r²SCAN+D4 predicts that As2SeS2 (Pna21) has a net moment of 0.00 μB/atom. r2SCAN predicts that InS (indium sulfide) (Pnma) has a net moment of 0.00 μB/atom.